Computed values

| Compound | Symmetry | Theory | Result |
|---|---|---|---|
| AgAl5S8 | #216 | r2SCAN meta-GGA | mean on-site interatomic force constant (IFC) for Ag 99 N/m; mean on-site interatomic force constant (IFC) for Al 145 N/m; mean on-site interatomic force constant (IFC) for S 159 N/m |
| Ca6FeN5 | #193 | r2SCAN meta-GGA | mean on-site interatomic force constant (IFC) for Ca 120 N/m; mean on-site interatomic force constant (IFC) for Fe 381 N/m; mean on-site interatomic force constant (IFC) for N 145 N/m |
| C40 titanium disilicide | - | r2SCAN meta-GGA | mean on-site interatomic force constant (IFC) for Ti 232 N/m; mean on-site interatomic force constant (IFC) for Si 132 N/m |
| EuTl2 | P63/mmc | r2SCAN meta-GGA | mean on-site interatomic force constant (IFC) for Eu 48 N/m; mean on-site interatomic force constant (IFC) for Tl 68 N/m |
| MgNi2Sn | #225 | r2SCAN meta-GGA | mean on-site interatomic force constant (IFC) for Mg 110 N/m; mean on-site interatomic force constant (IFC) for Ni 71 N/m; mean on-site interatomic force constant (IFC) for Sn 155 N/m |
| strontium cyanate (SrC2O2N2) | #161 | r2SCAN meta-GGA | mean on-site interatomic force constant (IFC) for Sr 104 N/m; mean on-site interatomic force constant (IFC) for C 852 N/m; mean on-site interatomic force constant (IFC) for O 374 N/m; mean on-site interatomic force constant (IFC) for N 605 N/m |
| CsDyZnSe3 | #63 | r2SCAN+rVV10 | mean on-site interatomic force constant (IFC) for Cs 29 N/m; mean on-site interatomic force constant (IFC) for Dy 121 N/m; mean on-site interatomic force constant (IFC) for Zn 95 N/m; mean on-site interatomic force constant (IFC) for Se 102 N/m |
| NiV3O8 | #1 | r2SCAN+U | mean on-site interatomic force constant (IFC) for Ni 214 N/m; mean on-site interatomic force constant (IFC) for V 476 N/m; mean on-site interatomic force constant (IFC) for O 238 N/m |
| LuSF | #166 | r2SCAN meta-GGA | mean on-site interatomic force constant (IFC) for Lu 163 N/m; mean on-site interatomic force constant (IFC) for S 122 N/m; mean on-site interatomic force constant (IFC) for F 121 N/m |
| C6H12MnN8O2 | #15 | r2SCAN+rVV10 | mean on-site interatomic force constant (IFC) for Mn 141 N/m; mean on-site interatomic force constant (IFC) for C 805 N/m; mean on-site interatomic force constant (IFC) for O 529 N/m; mean on-site interatomic force constant (IFC) for N 671 N/m; mean on-site interatomic force constant (IFC) for H 229 N/m |
| AgAlGeTe4 | #82 | r2SCAN+rVV10 | mean on-site interatomic force constant (IFC) for Ag 52 N/m; mean on-site interatomic force constant (IFC) for Al 129 N/m; mean on-site interatomic force constant (IFC) for Ge 163 N/m; mean on-site interatomic force constant (IFC) for Te 108 N/m |
| Hf3Ni20B6 | Fm-3m | r2SCAN meta-GGA | mean on-site interatomic force constant (IFC) for Hf 200 N/m; mean on-site interatomic force constant (IFC) for Ni 178 N/m; mean on-site interatomic force constant (IFC) for B 153 N/m |
| La2YSbO7 | Imma | r2SCAN meta-GGA | mean on-site interatomic force constant (IFC) for La 184 N/m; mean on-site interatomic force constant (IFC) for Y 242 N/m; mean on-site interatomic force constant (IFC) for Sb 549 N/m; mean on-site interatomic force constant (IFC) for O 176 N/m |
| cobalt metastannate (CoSnO3) | #161 | r2SCAN+U | mean on-site interatomic force constant (IFC) for Co 178 N/m; mean on-site interatomic force constant (IFC) for Sn 399 N/m; mean on-site interatomic force constant (IFC) for O 208 N/m |
| orthorhombic Tb2TiO5 | - | r2SCAN meta-GGA | mean on-site interatomic force constant (IFC) for Tb 222 N/m; mean on-site interatomic force constant (IFC) for Ti 493 N/m; mean on-site interatomic force constant (IFC) for O 202 N/m |
| rhombohedral barium metatitanate | #160 | r2SCAN meta-GGA | mean on-site interatomic force constant (IFC) for Ba 135 N/m; mean on-site interatomic force constant (IFC) for Ti 336 N/m; mean on-site interatomic force constant (IFC) for O 168 N/m |
| MgIn6WO12 | #2 | r2SCAN+U | mean on-site interatomic force constant (IFC) for Mg 189 N/m; mean on-site interatomic force constant (IFC) for In 255 N/m; mean on-site interatomic force constant (IFC) for W 462 N/m; mean on-site interatomic force constant (IFC) for O 193 N/m |
| La2NHTe | #119 | r2SCAN meta-GGA | mean on-site interatomic force constant (IFC) for La 150 N/m; mean on-site interatomic force constant (IFC) for N 124 N/m; mean on-site interatomic force constant (IFC) for H 55 N/m; mean on-site interatomic force constant (IFC) for Te 61 N/m |
| hexagonal GST-124 | #166 | r2SCAN+rVV10 | mean on-site interatomic force constant (IFC) for Ge 40 N/m; mean on-site interatomic force constant (IFC) for Sb 68 N/m; mean on-site interatomic force constant (IFC) for Te 67 N/m |
| silver indium disulfide (AgInS2) | #33 | r2SCAN meta-GGA | mean on-site interatomic force constant (IFC) for Ag 43 N/m; mean on-site interatomic force constant (IFC) for In 156 N/m; mean on-site interatomic force constant (IFC) for S 127 N/m |
| monoclinic argentic oxide | - | r2SCAN meta-GGA | mean on-site interatomic force constant (IFC) for Ag 222 N/m; mean on-site interatomic force constant (IFC) for O 167 N/m |
| Mg6ZnMnO8 | #123 | r2SCAN+U | mean on-site interatomic force constant (IFC) for Mg 170 N/m; mean on-site interatomic force constant (IFC) for Zn 162 N/m; mean on-site interatomic force constant (IFC) for Mn 197 N/m; mean on-site interatomic force constant (IFC) for O 178 N/m |
| ordered Mg0.25Cd0.75S | #215 | r2SCAN+rVV10 | mean on-site interatomic force constant (IFC) for Mg 111 N/m; mean on-site interatomic force constant (IFC) for Cd 100 N/m; mean on-site interatomic force constant (IFC) for S 129 N/m |
| SrAlRuO6 | #149 | r2SCAN meta-GGA | mean on-site interatomic force constant (IFC) for Sr 79 N/m; mean on-site interatomic force constant (IFC) for Al 290 N/m; mean on-site interatomic force constant (IFC) for Ru 653 N/m; mean on-site interatomic force constant (IFC) for O 219 N/m |